DFT results

TS2 for Al–N cleavage in Al(NH2)2(NH3)-NHAl(NH2)2(NH3) (AlN cluster model) by HF + H3O⁺ in water, 3 further explicit waters, etchant at 1 mol/L, its parts already together, a path on which the metal first binds the new group; at this point: Al-N breaks | ωB97M-V/SMD//B3LYP-D4 | WBI of the Al–N bond to the leaving group 0.08 | IAO partial charge of the central Al 1.49 e | net atomic charge of the leaving N from IAO population analysis -1.05 e
first saddle point on the reaction path for Al–N bond rupture by HF in water-solvated AlCl2(H2O)-NHAl(OH)2(H2O) (cluster model for AlN), 3 further explicit waters, etchant at 1 mol/L, a path on which the metal first binds the new group; at this point: Al-F forms and H transfer | ωB97M-V/SMD//B3LYP-D4 | WBI of the Al–N bond to the leaving group 0.45 | IAO partial charge of the central Al 1.22 e | net atomic charge of the leaving N from IAO population analysis -1.06 e | WBI(Al–F, forming) 0.18
the intermediate in the aqueous oxidation of the Al-N bond of Al(OH)2(H2O)-NH2 (a cluster model of AlN) by H2O2, 3 further explicit waters, etchant at 1 mol/L, multistep oxidation; at this point: with the bond whole and a new group other than water on the metal | ωB97M-V/SMD//B3LYP-D4 | WBI of the Al–N bond to the leaving group 0.35 | IAO partial charge of the central Al 1.46 e | net atomic charge of the leaving N from IAO population analysis -0.80 e
first saddle point on the reaction path for Al–N bond rupture by HF in water-solvated AlF2(H2O)-NHAl(OH)2(H2O) (cluster model for AlN), 3 further explicit waters, etchant at 1 mol/L, a path on which the metal first binds the new group; at this point: Al-F forms | ωB97M-V/SMD//B3LYP-D4 | WBI of the Al–N bond to the leaving group 0.50 | IAO partial charge of the central Al 1.57 e | net atomic charge of the leaving N from IAO population analysis -1.04 e | WBI(Al–F, forming) 0.11